Calculated properties

HgLu2Ni2 (Cmmm, No. 65) | DFT (r2SCAN) | bulk modulus 95 GPa
In2SeTe (R3m, No. 160) | r2SCAN+rVV10 | bulk modulus 26 GPa
InNd2Te (Cmcm, No. 63) | r2SCAN+rVV10 | bulk modulus 61 GPa
TaTe4Tl3 (I-43m, No. 217) | DFT (r2SCAN) | bulk modulus 19 GPa